[ωB97M-V//r²SCAN+rVV10] m-ZrO2(-111) hydroxylated with 4.5 bridging OH nm⁻², H2O adsorbed on a full inhibitor layer of ethanol (bound by EtOH + OH* → C2H5O* + H2O; 4.5 per nm²), 1.33 nm² surface unit cell (remark: r2SCAN+rVV10 missed its lab check on layers' densities and losses): adsorption energy of the intact molecule, negative when bound = -1.23 eV
[optB88-vdW//r²SCAN+rVV10] bare TiN(100), reaction Mo(CO)6 → Mo(CO)5* + CO* at a full inhibitor layer of 1-hexyne (bound by BuCCH → C6H9* + ½ H2; 5.6 per nm²), less one molecule per cell,, 1.78 nm² cell (remark: not checked against measurements): ΔE_rxn (separated reactants → adsorbed products) = -0.01 eV